Simulation summary

We ran MACE-MPA-0 (machine-learned potential) on a neutral missing iridium atom (VIr) in HfIr₂Zn in Fm3̄m (32-atom cell, from the pure elements) and found that its formation energy E_f is 1.31 eV.
We ran PET-OMat-S (machine-learned potential) on a neutral missing rubidium atom (VRb) in CsRbCd₂P₂ in P3̄m1 (24-atom cell, from the pure elements) and found that its formation energy E_f is 1.59 eV.
We ran DFT-HSE06 on the neutral nitrogen self-interstitial (Nᵢ) in La₃Si₂N₃O₄ in I4̄m2 (60-atom cell, from the pure elements) (remark: doubtful: it includes the strain energy of another functional's geometry) and found that its formation energy E_f is 2.30 eV.
We ran vdW-DF-C09 on the neutral oxygen interstitial (Oᵢ) in Ga₅AlN₃Sb₃ in Cm (36-atom cell, from the pure elements) (remark: doubtful: it includes the strain energy of another functional's geometry) and found that its formation energy E_f is -2.55 eV.
We ran DFT (LDA) on a neutral missing copper atom (VCu) in Ni₂CuAl₃ in P2₁/m (24-atom cell, from the pure elements) (remark: doubtful: it includes the strain energy of another functional's geometry) and found that its formation energy E_f is 0.45 eV.
When a neutral missing hafnium atom (VHf) (12-fold site) in Hf₂Zr₂O in P4/mmm (40-atom cell, from the pure elements) is calculated with DFT-r2SCAN, the formation energy E_f is 2.84 eV.
We ran DFT-r2SCAN on the neutral carbon self-interstitial (Cᵢ) in Hf₃Ta₂NbC₆ in P1̄ (24-atom cell, from the pure elements) and found that its formation energy E_f is 4.68 eV.
When neutral gallium on the zinc site (GaZn) in ScZnGa₅ in P4/mmm (28-atom cell, from the pure elements) is calculated with SevenNet-l3i5 (machine-learned potential), the formation energy E_f is 0.20 eV.
When a neutral missing vanadium atom (Va_V) in NbVAl₂ in P4/mmm (32-atom cell, from the pure elements) is calculated with DFT-r2SCAN, the formation energy E_f is 1.30 eV.
We ran rVV10 on a neutral La vacancy in La2PbI2 in R-3m (35-atom cell, from the pure elements) and found that its formation energy E_f is 3.62 eV.
We ran PET-MAD-S 1.6 (machine-learned potential) on a neutral Si-on-Zn antisite (site 2 of 3) in La2Zn4Al3Si in P-4m2 (40-atom cell, from the pure elements) and found that its formation energy E_f is -0.09 eV.
We ran DFT-PBEsol on a neutral missing gallium atom (VGa) (site 6 of 8) in a sheet of Ga₄Te₂SeS (32-atom cell, from the pure elements) and found that its formation energy E_f is 1.92 eV.
We ran r2SCAN+SOC on a neutral missing cadmium atom (VCd) (next to 2 Se and 2 Te) in PbCd₃Se₃Te in Pmm2 (32-atom cell, from the pure elements) (remark: doubtful: it includes the strain energy of another functional's geometry) and found that its formation energy E_f is 2.42 eV.
We ran r2SCAN+SOC on the neutral arsenic self-interstitial (Asᵢ) in Sc₅As₃ in P6₃/mcm (32-atom cell, As-rich) and found that its formation energy E_f is -1.53 eV.
We ran DFT (LDA) on a neutral missing tellurium atom (VTe) (5-fold site) in Sc₂Te₃ in P1̄ (30-atom cell, Te-rich) (remark: doubtful: it includes the strain energy of another functional's geometry) and found that its formation energy E_f is 3.67 eV.
We ran DFT-PBEsol on neutral platinum on the copper site (PtCu) in Ba₃Pt₇Cu₂ in R3̄m (36-atom cell, from the pure elements) and found that its formation energy E_f is 0.05 eV.
When a neutral missing aluminum atom (VAl) (site 3 of 3) in NbRu₅NiAl₅ in I4̄m2 (24-atom cell, from the pure elements) is calculated with PET-MAD-S 1.6 (machine-learned potential), the formation energy E_f is 4.27 eV.
When a neutral missing zinc atom (VZn) (site 4 of 4) in MgZn₇O₈ in C2 (32-atom cell, from the pure elements) is calculated with SevenNet-l3i5 (machine-learned potential), the formation energy E_f is 5.29 eV.
We ran DFT-HSE06 on a neutral missing scandium atom (VSc) in Mg₂ScSbO₆ in R3 (40-atom cell, from the pure elements) (remark: doubtful: it includes the strain energy of another functional's geometry) and found that its formation energy E_f is 14.53 eV.
We ran PET-MAD-S 1.6 (machine-learned potential) on neutral indium on the gallium site (InGa) (site 2 of 2) in In₂Ga₃AlAs₆ in Pmm2 (48-atom cell, from the pure elements) and found that its formation energy E_f is 0.17 eV.
We ran DFT-HSE06 on neutral gold on the niobium site (AuNb) (next to 14 Nb) in Nb₅Au₂ in I4/mmm (35-atom cell, Au-rich) (remark: doubtful: it includes the strain energy of another functional's geometry) and found that its formation energy E_f is -0.04 eV.
We ran DFT-PBEsol on neutral vanadium on the germanium site in Sc₂V₂Ge₂N in I4/mmm (35-atom cell, from the pure elements) and found that its formation energy E_f is 2.78 eV.
When a neutral In vacancy (site 3 of 3) in Y3In3Ga2N8 in Pm (32-atom cell, from the pure elements) is calculated with OFR2 (remark: doubtful: it includes the strain energy of another functional's geometry), the formation energy E_f is 5.96 eV.
When a neutral missing barium atom (VBa) (18-fold site) in Ba₃Cu₃Si₂ in R3̄m (32-atom cell, from the pure elements) is calculated with r2SCAN+SOC (remark: doubtful: it includes the strain energy of another functional's geometry), the formation energy E_f is 0.56 eV.
When a neutral Rb vacancy in FrRb2TaTe4 in I-42m (32-atom cell, from the pure elements) is calculated with r2SCAN+D3(BJ)-ATM, the formation energy E_f is 3.24 eV.
When neutral aluminum on the indium site (AlIn) in La₆In₂Al in P31m (27-atom cell, from the pure elements) is calculated with DFT-PBEsol, the formation energy E_f is 0.43 eV.
When a neutral missing fluorine atom (VF) in tavorite-type LiCoSO₄F (32-atom cell, from the pure elements) is calculated with r2SCAN+rVV10 (remark: doubtful: it includes the strain energy of another functional's geometry), the formation energy E_f is 5.75 eV.
When a neutral missing tellurium atom (VTe) (site 3 of 5) in Ge₈SSe₂Te₅ in P1 (48-atom cell, from the pure elements) is calculated with DFT-HSE06 (remark: doubtful: it includes the strain energy of another functional's geometry), the formation energy E_f is 2.35 eV.
We ran PET-OMat-S (machine-learned potential) on a neutral missing nickel atom (VNi) (5-fold site) in Ca₂Ni₃AlSi₄ in P4̄m2 (30-atom cell, from the pure elements) (remark: doubtful: the cell isn't fully relaxed) and found that its formation energy E_f is 1.85 eV.
When a neutral missing magnesium atom (VMg) in MgCo in Fd3̄m (24-atom cell, Co-rich) is calculated with DFT (LDA) (remark: doubtful: it includes the strain energy of another functional's geometry), the formation energy E_f is 2.48 eV.
We ran DFT-PBEsol on a neutral missing palladium atom (VPd) (site 1 of 2) in MgPd₃Au₁₂ in P4/mmm (32-atom cell, from the pure elements) and found that its formation energy E_f is 0.88 eV.
We ran N12 on a neutral missing antimony atom (VSb) (site 2 of 4) in Bi₂Sb₄Se₄Te₅ in P1 (30-atom cell, from the pure elements) (remark: doubtful: it includes the strain energy of another functional's geometry) and found that its formation energy E_f is 1.58 eV.